Calculated properties

LAK + Landauer transport run on H at the Σ3 (111)[1-10] symmetric tilt grain boundary in bcc W, solute in interstitial positions, 2.87 per nm² of boundary area (remark: the same calculation in r2SCAN missed its lab check on pure metals' clean boundaries; may not be converged) finished: increase in resistance-area product over the clean boundary = 0.13 fΩ m², area-normalized resistance = 1.80 fΩ m², average reflection probability R = 57.1 %, Landauer conductance per unit area = 0.3162 ×10¹⁵ S/m²
TASK on r2SCAN geometries run on ZnTe (F-43m) with Ga on 3.12% of the Zn sites (5.6×10²⁰ cm⁻³), periodic array of neutral dopants, at the undoped r2SCAN+rVV10 lattice, no spin-orbit coupling (remark: not checked against measurements; one dopant per cell can't show mixed charge states) finished: number of itinerant carriers in the host bands per dopant = 0.00
optB88-vdW//rev-vdW-DF2 run on CH2 adsorbed on Mo(110) precovered with 2.3 (EtCp) per nm², 1.75 nm² cell (remark: the same calculation in rev-vdW-DF2 missed its lab check on clean surfaces) finished: formation energy relative to CH4(g) and H2(g) = 0.37 eV
r2SCAN on HSE06 geometries run on aluminum nitride, Sc(Al)-Be(Al), charge 0, spin 1/2, about C1 symmetry, nucleus: N with 4 Al at 1.89 to 1.90 Å, 2.88 Å from the atom with the most spin (remark: in a test radical the isotropic part was over 25% off the all-electron value) finished: a_iso(¹⁴N) = 4.76 MHz, ¹⁴N dipolar HFCC A_dip (A∥ = A_iso + 2A_dip) = 2.83 MHz
HSE06 run on a Si vacancy near the interface of Si4O5N2 on Si(001), 2.1 Å into the Si from interface 1, at a site bonded to 4 Si, Fermi level at the VBM of Si, against Si (remark: one site in one model; a nearby site is lower; a lower state of another sort isn't counted; a broken-symmetry spin state; not checked against measurements) finished: ΔE_f, charge state 0 = 3.75 eV
HSE06 run on HfZrO4 (Pc), Co on Hf's site, polar orthorhombic phase, Hf and Zr in alternate (001) planes, charge -3, spin 1, about C1 symmetry, nucleus: Zr with 7 O at 1.97 to 2.29 Å, 3.15 Å from the atom with the most spin (remark: hardly checked against measurements for such a metal; the isotropic part lacks core polarization) finished: ⁹¹Zr anisotropic hyperfine coupling constant b (A∥ = a + 2b) = 0.84 MHz
DD-PBE0 on HSE06 geometries run on HfSiO4 (I41/amd), P on Si's site next to a vacancy of Hf, charge 0, spin 1/2, about C1 symmetry, nucleus: Hf with 8 O at 1.97 to 2.36 Å, 2.36 Å from the atom with the most spin (remark: this charge is never the stable one; the isotropic part lacks core polarization) finished: A_iso(¹⁷⁷Hf) = -11.9 MHz, ¹⁷⁷Hf dipolar HFC A_dip (A∥ = A_iso + 2A_dip) = -0.51 MHz
rev-vdW-DF2 run on amorphous SiO2 with a surface OH density of 4.1 nm⁻², band of the O-H stretch of weakly hydrogen-bonded OH bonded to Si (one mode per cell) at the reacting site before the step O-H* + (O)2MoCl3* → (O)3MoCl2* + HCl (earlier: MoCl5 binds at O-H and loses Cl as HCl, then the grafted group loses Cl as HCl to another O-H), lateral cell size 1.5 nm² (remark: one small patch, and a learned potential made the glass) finished: average length of the stretching bonds = 0.975 Å
rev-vdW-DF2 run on Al(C2H5)Cl_ads → Al(C2H5)_ads + Cl_ads on aluminum-terminated NiAl(100) (remark: this method puts whole depositions too far uphill) finished: reaction energy for separately adsorbed reactants and products = -0.54 eV
r2SCAN+rVV10 run on NH-terminated TiN(111), with NH occupying all the next-layer N sites, band of the N-H stretch of hydrogen-bonded NH bonded to three Ti (2 modes per cell) at the reacting site after the step N-H* + MoO2Cl2 → N-MoO2Cl* + HCl, lateral cell size 0.9 nm² (remark: an idealized termination; the product may have lower forms) finished: average length of the stretching bonds = 1.019 Å, Cartesian harmonic force constant k coupling the two atoms along their bond = 40.2 eV/Å², H···O hydrogen-bond length = 2.19 Å
HSE06 run on cubic indium oxide, Mo(In) center, charge +1, spin 1, on the In site with 6 O at a mean 2.19 Å, about C2 symmetry, nucleus: In with 6 O at 2.13 to 2.26 Å, 3.38 Å from the atom with the most spin, mean of 2 alike (remark: the isotropic part lacks core polarization) finished: smallest-magnitude principal value of the ¹¹⁵In hyperfine tensor = 106 MHz, indium-115 hyperfine tensor eigenvalue with the second-largest absolute value = 106 MHz, ¹¹⁵In hyperfine A-tensor eigenvalue with the largest absolute value = 112 MHz
HSE06 run on germanium, Sn(Ge)-S(Ge), most stable geometry for each charge state finished: minimum eigenvalue of the elastic dipole tensor P(q = +1), electron chemical potential at the VBM (positive for a defect that expands the host) = 4.2 eV, elastic dipole tensor, middle principal component, q = +1, E_F at VBM, positive if the defect expands the lattice = 8.1 eV, P_1 in the +1 charge state for E_F = E_v (elastic dipole principal values ordered P_1 ≥ P_2 ≥ P_3, positive for dilatation of the crystal) = 8.1 eV
RPBE//rev-vdW-DF2 run on CH3O-precovered (7.9 nm⁻²), Si-terminated TaSi2(10-12) with adsorbed SiH2Cl2, simulation cell of 1.53 nm² in the surface plane (remark: the same calculation in rev-vdW-DF2 missed its lab check on clean surfaces; the surface itself rearranges; the layer rearranges into a lower form than its reference; an adsorbed state may be short-lived; it may split as it lands; the layer has a lower arrangement that the search missed; the search may have missed a lower arrangement of the layer; may include a further rebuilding of the surface; it binds differently on the clean surface) finished: ΔΔE_ads vs. clean surface (positive = weaker binding) = 0.18 eV
HSE06 on r2SCAN geometries run on amorphous In-Ga mixed oxide with a molar In-to-Ga ratio of 3:1, O atom (bonded to 2 In and 1 Ga; 2.54 Å from the defect) at interstitial H (charge +1; as a hydroxyl; nearest metals In at 2.6 Å, Ga at 2.6 Å, Ga at 2.7 Å, In at 2.9 Å and In at 2.9 Å) (remark: such values missed their lab check; a learned potential made the glass) finished: C_Q(¹⁷O) = 3.84 MHz
RPBE run on N diffusion along the coincidence interface of Cu(111) with bcc Ta(110), 14:10 coincidence cell, rotation angle 10.2°, Ta strained by 3.1% and -2.7% (remark: the same calculation in r2SCAN missed its lab check; an idealized interface; the defect probably lies lower away from the interface) finished: ΔE for moving the solute from its most stable bulk Cu site to the segregation site (negative = downhill) = -4.33 eV
HSE06 (relaxed in HSE06) run on one H atom captured in an O vacancy in a-InGaSnO_x (In:Ga:Sn = 4:1:1) (remark: a learned potential made the glass; not checked against measurements; leaves out levels buried in the valence band; some of its traps are shallow in r2SCAN, and may ionise in a larger cell) finished: standard deviation over sites of the occupied Kohn-Sham defect level, charge -1 = 0.29 eV
LAK on r2SCAN geometries run on amorphous In-Zn oxide (In:Zn = 1:3), O atom (bonded to 1 In and 3 Zn; 3.06 Å from the defect) at an O vacancy holding one H (charge -1; as H on metal; the missing O was bonded to 1 In and 3 Zn; nearest metals Zn at 1.5 Å, Zn at 1.9 Å, In at 2.2 Å, Zn at 2.7 Å and Zn at 2.9 Å) (remark: such values missed their lab check; a learned potential made the glass; it may ionize in a larger cell; metals trap two of the electrons, and in HSE06 such forms are almost never as stable as charge +1) finished: C_Q(¹⁷O) = -2.90 MHz
detailed balance with unit sticking on optB88-vdW//rev-vdW-DF2 run on HN(CH3)2 on the Al-terminated (110) surface of D0₂₃ ZrAl3 (remark: the same calculation in rev-vdW-DF2 missed its lab check on binding energies) finished: log10 of the rate constant for desorption in s⁻¹ at 200 °C = 4.1, log10 of the rate constant for desorption in s⁻¹ at 300 °C = 6.3, log10 of the rate constant for desorption in s⁻¹ at 400 °C = 7.7
ωB97M-V/SMD//B3LYP-D4 with no outer waters run on aqueous [VOF(OH)(H2O)3], distorted octahedral, doublet finished: V spin population = 1.09
ωB97M-V/SMD//B3LYP-D4 run on aqueous oxidation of the Ge-H bond of GeH3-H by peracetic acid with HF, concerted oxidation pathway, 3 extra explicit waters, 1 mol L⁻¹ pre-associated etchant (remark: this method missed its lab check; probably too high, as this functional overestimates saddles with a long O-O bond) finished: Gibbs energy barrier ΔG‡ from separated reactants, new Ge-O and H-O bonds, cleaved Ge-H and O-O bonds and H transfer, 25 °C = 136.3 kJ/mol
r2SCAN run on W_Si near the SiO2/Si3N4 interface, d = 1.2 Å from interface 2 into a-SiO2, first shell 1 N / 3 O (remark: one site in one model; a metastable level in HSE06; includes a wider rearrangement of the stack; the same calculation in HSE06 missed its lab check) finished: trap energy E_T − E_V for the 0/-1 transition, with respect to the a-Si3N4 valence band = 2.77 eV
r2SCAN run on amorphous In-Ga mixed oxide with a molar In-to-Ga ratio of 1:2, In atom (with a share of the trapped electrons; neighbours O at 2.13, 2.14, 2.22 and 2.25 Å; H at 2.33 Å; nearest metal Ga at 2.62 Å; 1.63 Å from the defect) at an O vacancy holding one H (charge -1; as H on metal; the missing O was bonded to 2 In and 1 Ga; nearest metals In at 1.6 Å, Ga at 1.8 Å, In at 2.5 Å, Ga at 3.1 Å and Ga at 3.3 Å) (remark: a learned potential made the glass; metals trap two of the electrons, and in HSE06 such forms are almost never as stable as charge +1) finished: excess s-electron population in the atomic sphere over that of the same atom in the absence of the defect = 0.09
r2SCAN run on amorphous Ga2O3, O atom (bonded to 3 Ga; 3.73 Å from the defect) at interstitial H (charge -1; as H on metal; nearest metals Ga at 1.6 Å, Ga at 2.8 Å, Ga at 2.9 Å, Ga at 3.0 Å and Ga at 3.2 Å) (remark: such values missed their lab check; a learned potential made the glass; usually not the lowest form at this charge) finished: C_Q(¹⁷O) = 3.94 MHz, electric field gradient asymmetry parameter = 0.34
ωB97M-V//r2SCAN+rVV10 run on bare m-HfO2(-111) with adsorbed InCl3, molecular adsorption, coverage 0.76 nm⁻² (remark: not checked against measurements; counts from the monomer, though the vapour can be largely dimers) finished: adsorbate binding energy E_b (more negative = stronger binding) = -3.15 eV
PBEsol with spin-orbit coupling run on monolayer AlInTe3 in the α-In2Se3 structure with atomic sequence Te–Al–Te–In–Te from bottom to top, relaxed from a polar start, tetrahedral metal below and octahedral metal above (remark: not checked against measurements; another form is lower than the polar one) finished: E_v(Γ) vs. top-surface vacuum level = -5.122 eV, vacuum-aligned CBM (top-side vacuum, 0.95 of the way from Γ to M) = -4.734 eV
PBEsol on HSE06 geometries run on 4H-silicon carbide, vanadium on the Si site complexed with Cl on the C site, 4H polytype, charge -1, spin 3/2, on the hexagonal site of C and the hexagonal site of Si, about Cs symmetry, nucleus: C with 4 Si at 1.87 to 1.91 Å, 4.53 Å from the atom with the most spin, mean of 3 alike finished: ¹³C Fermi contact term a = 6.60 MHz, axial component b of the carbon-13 hyperfine tensor (A∥ = a + 2b) = 0.58 MHz, spin-up minus spin-down electron count in the atom's Voronoi cell = 0.016 electrons
B2GP-PLYP-D3(BJ)//ωB97X-D3(BJ) run on gas-phase dissociative electron attachment e⁻ + PH(NEtMe)2 → PH(NEtMe) + NEtMe⁻ (remark: not checked against measurements) finished: thermodynamic energy threshold E_thr at 0 K = 2.23 eV
r2SCAN run on amorphous In-Ga oxide (In:Ga = 1:5), O atom (bonded to 1 In and 2 Ga; 3.97 Å from the defect) at an O vacancy (charge +2; the missing O was bonded to 3 Ga; nearest metals Ga at 2.2 Å, Ga at 2.3 Å, Ga at 2.3 Å, Ga at 3.4 Å and In at 3.4 Å) (remark: such values missed their lab check; a learned potential made the glass) finished: C_Q(¹⁷O) = 5.25 MHz, electric field gradient asymmetry parameter = 0.51
HSE06 on r2SCAN geometries run on amorphous In-Zn mixed oxide with a molar In-to-Zn ratio of 2:1, In atom (bonded to 5 O; to 6 O without the defect; 2.92 Å from the defect) at interstitial H (charge -1; as a hydroxyl; nearest metals Zn at 2.5 Å, In at 2.6 Å, In at 2.6 Å, Zn at 2.7 Å and In at 2.9 Å) (remark: such values missed their lab check, which had only other elements; a learned potential made the glass; it may ionize in a larger cell; metals trap two of the electrons, and in HSE06 such forms are almost never as stable as charge +1; includes a lasting rearrangement of the glass) finished: ¹¹⁵In NMR quadrupolar coupling parameter C_Q = 285 MHz
HSE06 ΔSCF on r2SCAN+rVV10 geometries run on bare β-Si3N4(0001), surface Si atom (bonded to 3 N, and to C of the adsorbate; 0.2 Å below the adsorbate-free surface's top heavy atom; Si-N 1.61 to 1.79 Å, Si-adsorbate C 1.95 Å) beside reacted hexafluorobutadiene (split into C2F3 (on N and Si), C2F2 (on N and Si) and F (on Si)), coverage 0.67 per nm² (remark: its lab check passed, but had no case like this; the surface is metastable, as it has a lower form; other products may be lower) finished: Si 2p3/2 binding energy (referenced to the vacuum level of the adsorbate-free surface, calibrated to one measured line) = 106.32 eV, Si 2p3/2 core-level shift with respect to the substrate line = -0.50 eV
r2SCAN molecular dynamics run on gallium antimonide (F-43m, cubic), gallium recoil atom, T = 0 K, 144 atoms, CN = 4 (Sb), initial velocity along [-1 -0.72 0.65], 11° off the PKA→bonded neighbor vector, impact parameter b = 0.5 Å to Sb 2.6 Å ahead finished: maximum PKA displacement at a recoil energy of 6.91 eV = 0.89 Å, maximum PKA displacement at a recoil energy of 8.29 eV = 0.95 Å, maximum PKA displacement at a recoil energy of 9.95 eV = 1.01 Å, maximum PKA displacement at a recoil energy of 11.9 eV = 2.81 Å, maximum PKA displacement at a recoil energy of 17.2 eV = 4.50 Å
HSE06 run on h-boron nitride, Va(B) center, at the measured lattice, charge 0, spin 1/2, about C2v symmetry, nucleus: N with 3 B at 1.44 to 1.45 Å, 2.38 Å from the atom with the most spin, mean of 4 alike (remark: may be spin-contaminated) finished: ¹⁴N principal hyperfine coupling constant (smallest in magnitude) = 10.2 MHz, principal component of A(¹⁴N) with the second-largest magnitude = 10.2 MHz, principal ¹⁴N hyperfine coupling constant of largest magnitude = 18.4 MHz, core-polarization contribution to the ¹⁴N isotropic hyperfine coupling constant = -2.31 MHz